First-principles data

formula & space group & case & method & remark & result \\
\hline
amorphous In-Zn-O with In:Zn = 1:5 & - & O atom (bonded to 1 In and 3 Zn; 3.97 Å from the defect) at an O vacancy holding two H (charge +2; as one H on metal and a hydroxyl; the missing O was bonded to 2 In and 2 Zn; nearest metals Zn at 1.8 Å, In at 2.4 Å, In at 2.4 Å, Zn at 2.8 Å and Zn at 3.6 Å) & HSE06 on r2SCAN geometries & such values missed their lab check; a learned potential made the glass & ¹⁷O NMR quadrupolar coupling parameter C_Q 1.97 MHz \\
Ta2AlC & P63/mmc & Pt migration by the vacancy mechanism, on Al's site, paired with a vacancy of Al & PBEsol on r2SCAN geometries & not checked against measurements; activation energies built on it missed their lab check & E_m in the (001) plane 0.64 eV; energy of the highest solute–vacancy exchange transition state above the lowest-energy solute–vacancy pair 0.62 eV \\
elementary step BH3* → BH2* + H* on B-covered Ir(211) with 3.7 preadsorbed B atoms per nm² & - & lateral cell area: 1.09 nm² & rev-vdW-DF2 & this method missed its lab check on clean surfaces' barriers; an adsorbed state may be short-lived; no saddle was found on the path; the top lies below the separated reactants or products & height of the proposed path's energy maximum above the individually adsorbed products -0.09 eV \\
zinc-blende gallium arsenide & F-43m & S–O defect pair (S_As–O_As), charge +1, spin 1/2, about Cs symmetry, nucleus: As with 4 Ga at 2.45 to 2.47 Å, 10.12 Å from the atom with the most spin & PBEsol on HSE06 geometries & this charge is never the stable one; the isotropic part lacks core polarization; in a test radical the isotropic part was over 25% off the all-electron value & Fermi contact hyperfine constant of ⁷⁵As 10.3 MHz; axial component T of the As-75 hyperfine tensor (A∥ = a_iso + 2T) 2.12 MHz \\